Calculated properties

rhombohedral lanthanum yttrium scandium selenide (La$_3$Y$_3$ScSe$_8$) (space group #166), neutral scandium-on-lanthanum antisite, 30-atom supercell / r2SCAN+SOC / average DOS within approximately ±0.4 eV of the Fermi level: 0.534 states/eV per atom
tetragonal Ca-Mg-Sn compound CaMgSn (space group #129), substitutional bismuth impurity at the tin site, substitution level 1/8 / HSE06 (remark: doubtful: it includes the strain energy of another functional's geometry) / substitution energy E$_{sub}$: 0.0 eV
tetragonal strontium palladium gold silicide (SrPdAuSi$_2$) (space group #119), substitutional indium impurity at the silicon site, substitution level 1/10 / HSE06 / substitution energy E$_{sub}$: 0.0 eV
tetragonal Ti-V-Ga compound Ti$_4$VGa$_3$ (space group #140) / PBEsol / K$_0$: 137 GPa
monoclinic hafnium gallium silicide (Hf$_2$GaSi$_2$) (space group #12) / r2SCAN / average volume per atom: 17 Å³ per atom
cubic Zr-Bi compound ZrBi (space group #198), neutral zirconium vacancy, supercell size: 32 atoms, chemical potential limit: Zr-rich / PBEsol / formation energy E$_f$: 2.1 eV
monoclinic niobium chromium carbide (Nb$_2$Cr$_3$C$_2$) (space group #12) / PBEsol / average DOS within approximately ±0.4 eV of the Fermi level: 0.650 states/eV per atom / Hill-averaged shear modulus G$_H$: 140.4 GPa / E$_{Hill}$: 363.3 GPa / highest phonon frequency at q = 0 for the cell used in the calculation: 568.2 cm⁻¹ / Poisson's ratio (Voigt–Reuss–Hill average): 0.294 / polycrystalline longitudinal sound velocity: 7.729 km/s
tetragonal calcium palladium gold silicide (Ca$_2$Pd$_3$AuSi$_4$) (space group #115) / r2SCAN+SOC / average DOS within approximately ±0.4 eV of the Fermi level: 0.444 states/eV per atom
Sr-Mg-Zn compound Sr$_4$Mg$_3$Zn$_2$, (110)-oriented slab, ~8 Å thick, indexed on the ordered crystal's axes / HSE06 / computed band gap: 0.0 eV
monoclinic La-Ir-Pt compound La$_3$IrPt(100) surface (space group #12), film thickness 14.2 Å / r2SCAN / surface formation energy: 0.8 J/m^2
rhombohedral yttrium bismuth telluride (Y$_2$BiTe) (space group #166), (11$\bar{2}$0) facet, film thickness 10.9 Å / LDA / WF: 3.5 eV
tetragonal calcium magnesium germanide (CaMgGe) (space group #129), (100) facet, film thickness 13.1 Å / HSE12s / computed band gap: 0.4 eV
La8GeSe4S3 (space group R-3m), neutral La vacancy (next to 3 S and 3 Se), 32-atom cell / HSE06 / average DOS within approximately ±0.4 eV of the Fermi level: 0.379 states/eV per atom
Ba3SrNb2O9 (space group P-3m1) / LDA / computed max. energy gap near E$_F$: 3.020 eV / computed electronic gap between occupied and empty levels: 3.020 eV
Mg8LaSb6 (space group R-3), Bi substituting for Sb, 1 in 12 / r2SCAN / average DOS within approximately ±0.4 eV of the Fermi level: 0.224 states/eV per atom
tetragonal Li$_2$RaSiS$_4$ (space group #121), neutral radium vacancy, 32-atom supercell, referenced to the pure elements / r2SCAN / formation energy E$_f$: 7.9 eV
Cu4C4N4Se3S (space group R3m) / HSE06 / formation energy: 0.2 eV/atom
monoclinic Bi$_2$SbAs$_5$Te$_6$ (space group #6) / r2SCAN / mixing enthalpy with respect to Pm Bi$_3$As$_5$Te$_6$ and Pm Sb$_3$As$_5$Te$_6$: -2.399 meV per atom
O3-sodium titanium disulfide / BEEF-vdW (remark: doubtful: it includes the strain energy of another functional's geometry) / formation energy: -1.4 eV/atom
3R-silver gallate, substitutional germanium impurity at the oxygen site, substitution level 1/14 / LDA (remark: doubtful: it includes the strain energy of another functional's geometry) / substitution energy E$_{sub}$: 7.0 eV
CaSeO4 (space group Cmce) / HSE06 / formation energy: -1.7 eV/atom [expt.: CaSeO4 (phase not stated): formation enthalpy = -265.25 kcal/mol (298 K)]
monoclinic rubidium zinc iodide (RbZnI$_3$) (space group #12), (001) facet, film thickness 17.5 Å / r2SCAN+D3(BJ)+SOC (remark: doubtful: it includes the strain energy of another functional's geometry) / surface formation energy: 0.1 J/m^2
IrPTe, (100)-oriented slab, ~10 Å thick, indexed on the ordered crystal's axes, outermost Te replaced by S / PBEsol / WF: 5.0 eV
triclinic Cs$_2$Fe$_2$TeI$_7$ (space group #1), long dopant–dopant distance / HSE06 (remark: not the ground state; doubtful: it includes the strain energy of another functional's geometry) / pair interaction energy (negative = attractive): 0.052 eV
tetragonal La-Ag-In compound La$_5$Ag$_2$In (space group #140), neutral indium vacancy, 32-atom supercell / PBEsol / average DOS within approximately ±0.4 eV of the Fermi level: 1.302 states/eV per atom
cubic strontium tantalum oxide (Sr$_3$Ta$_4$O$_{12}$) (space group #204), substitutional calcium impurity at the strontium site, substitution level 1/6 / PBEsol / average DOS within approximately ±0.4 eV of the Fermi level: 0.162 states/eV per atom
CrCu3Se4 (space group P-43m), Fe substituting for Cr, 1 in 4 / r2SCAN / average DOS within approximately ±0.4 eV of the Fermi level: 0.422 states/eV per atom / degree of spin polarisation around E$_F$: 64.06 % / cell spin magnetic moment: 6.016 μ_B / largest atomic spin magnetic moment: 3.167 μ_B
Ca2SnO4 (space group Pbam), Ir substituting for Sn, 1 in 4 / SCAN+rVV10 (remark: doubtful: it includes the strain energy of another functional's geometry) / substitution energy E$_{sub}$: 3.6 eV
orthorhombic Y-Ni-Cu compound YNiCu (space group #51), neutral nickel vacancy, 24-atom supercell / r2SCAN / average DOS within approximately ±0.4 eV of the Fermi level: 0.640 states/eV per atom
RbCoO6I (space group P312), neutral O interstitial, 27-atom cell / HSE06 / cell spin magnetic moment: 3 μ_B / largest atomic spin magnetic moment: 0.923 μ_B
monoclinic CuGaSTe(010) surface (space group #9), film thickness 12.0 Å / HSE12s / computed minimum vertical band gap: 2.401 eV
InAl2BP4 (space group Amm2) / r2SCAN / Hill-averaged shear modulus G$_H$: 52.09 GPa / E$_{Hill}$: 130.7 GPa / Poisson's ratio (Voigt–Reuss–Hill average): 0.255 / empirical Vickers hardness estimate: 7.866 GPa / polycrystalline longitudinal sound velocity: 6.982 km/s / isotropic aggregate V$_S$: 4.006 km/s